hexagonal TaW₃N₆(101̄3) slab [P6₃/mcm]
functional: r²SCAN
surface energy γ: 2.19 J m-2

Pt2BP7F24 [R3m], (11-20) surface
functional: r2SCAN+rVV10
surface energy γ: 0.10 J m-2